Computed values

With PBE0-D3(BJ), we obtain for the gas-phase reaction BF(OH)2 → B(OH)2 + F a B-F distance to the leaving ligand in the reactant of 1.333 Å, a total Wiberg-Mayer bond order to the leaving ligand of 0.92, a relaxed force constant of the bond that breaks of 638 N/m, a Bader charge on the leaving ligand in the reactant of -0.84 e and an electronic dissociation energy to unrelaxed fragments of 698 kJ/mol.